| compound | space group | case | functional | average electron effective mass [m_0] |
|---|---|---|---|---|
| GeSi5N8 | R-3m | at 3 GPa | PBEsol | 0.33 |